First-principles data

r2SCAN run on monoclinic Ga3AsP2O12 (C2), -0.8% equibiaxial strain in (001) finished: conduction-band effective mass = 0.57 mₑ
MACE-MPA-0 (machine-learned potential) run on orthorhombic Ir3O8 (iridium oxide) (Cmmm) finished: lowest Γ-point phonon frequency excluding acoustic modes (imaginary reported as negative) = -96.52 cm-1
rev-vdW-DF2 run on SnHg2SeTe2 (P3m1) finished: calculated density = 8.501 g/cm3, average distance from each atom to its closest neighbor = 3.008 Å, unit cell dimension a = 4.311 Å, unit cell dimension c = 10.37 Å, mean radius of the first coordination shell around the mercury site = 3.010 Å
WC run on Sb4SSe2Te3, sheet (remark: doubtful) finished: ionization energy = 5.21 eV
PBEsol run on tetragonal TiPbO3 (P4mm), ε_[110] = +3%, uniaxial finished: elastic strain energy = 6.346 meV/atom
PBEsol run on AlB2-type NbB2 (P6/mmm), -1% uniaxial strain along [0001] finished: V/N = 9.1 A^3/atom
r2SCAN run on Mg3Sb2 (P-3m1), +1% biaxial strain in the (11-20) plane, other dimensions held finished: elastic strain energy = 1.669 meV/atom, mean in-plane stress σ_∥ (positive = tensile) = 1.012 GPa
GFN1-xTB (tight binding) run on InGaAlP3 (P3m1) finished: C44 = 25.92 GPa, Hill-averaged Poisson ratio = 0.306, estimated Vickers hardness (empirical correlation) = 4.724 GPa, polycrystalline longitudinal sound velocity = 5.555 km s⁻¹, speed of sound (shear waves, polycrystal) = 2.934 km s⁻¹, Debye temperature Θ_D from the average sound velocity = 342.5 K